the F-decorated V_N near the interface between Si3N4 and the polar GaN surfaces (1.4 Å into the GaN from interface 1, the Ga face, (0001), of GaN against Si3N4) was studied in TASK (remark: one site in one model; shallow levels aren't counted), where its lowest-energy charge state with the Fermi level at the GaN valence band edge equals 2 e and its most stable defect charge when the Fermi energy is at the bottom of the GaN conduction band equals 0.00 e.
Within HISS, Ga vacancy point defect near the junction of GaN(0001) and Al0.5Ga0.5N lattice-coherent with it in the plane (4.1 Å into the Al0.5Ga0.5N from interface 1, the Ga face, (0001), of GaN against Al0.5Ga0.5N, at a site bonded to 4 N) (remark: one site in one model; shallow levels aren't counted; the defect moves or rebonds away from this site; a broken-symmetry spin state) is found to have a lowest-energy charge state with the Fermi level at the GaN valence band edge of 4 e and a most stable defect charge when the Fermi energy is at the bottom of the GaN conduction band of -3 e.
O on N's site with added H near the interface of Al2SiO5 on GaN(0001) (4.1 Å into the GaN from interface 1, the Ga face, (0001), of GaN against Al2SiO5) was studied in HSE06 (remark: one site in one model; shallow levels aren't counted; its depth differs with its charge), where its lowest-energy charge state with the Fermi level at the GaN valence band edge equals 2 e and its most stable defect charge when the Fermi energy is at the bottom of the GaN conduction band equals 0.00 e.
Si on Ga's site with added H near the interface of pseudomorphic Al0.25Ga0.75N on GaN(0001) (4.2 Å into the Al0.25Ga0.75N from interface 1, the Ga face, (0001), of GaN against Al0.25Ga0.75N) was studied in TASK (remark: one site in one model; shallow levels aren't counted; the passivant doesn't stay bonded at the defect; its depth differs with its charge), where its lowest-energy charge state with the Fermi level at the GaN valence band edge equals 2 e and its most stable defect charge when the Fermi energy is at the bottom of the GaN conduction band equals 0.00 e.